We ran PBE on PbMg(0 0 1) surface in Pmma, no. 51 (10.7 Å thick) and found that its density of states within about 0.2 eV of the Fermi level is 0.397 states/eV per atom.
When ordered In0.75Ga0.25N in P-43m, no. 215 is calculated with PBE0, the computed band gap is 1.52 eV.
We ran MACE-MPA-0 (machine-learned potential) on In2Ag(10-11) surface in P-3m1, no. 164 (5.4 Å thick) and found that its surface energy is 0.46 J/m².
We ran PBE on MoW2N3(11-20) surface in P-6m2, no. 187 (5.7 Å thick) and found that its work function is 4.21 eV.
We ran r²SCAN on a neutral H vacancy (VH) in PtLi2H4 in I4/mmm, no. 139 (28-atom host supercell) and found that its net spin moment of the cell is 1 μB and its largest spin moment on one atom is 0.327 μB.
When the (11-20) surface of KBiS2 in R-3m (6.1 Å film) is calculated with r²SCAN, the ionization energy is 4.33 eV.
We ran mBJ on Pb on the Bi site (PbBi) in NbBiZn2N4 in Pm, no. 6 (1 in every 4, with -0.75% equibiaxial strain parallel to (010) in the ordered crystal's frame) and found that its computed widest gap near the Fermi level is 0.799 eV and its computed gap between filled and empty levels is 0.000 eV.
We ran PBE on a neutral Pt vacancy (VPt) in Pt2BaS3 in P41212, no. 92 (24-atom host supercell) and found that its mean outward shift of the defect site's first shell of neighbours is 0.086 Å and its largest shift of a host atom is 0.407 Å.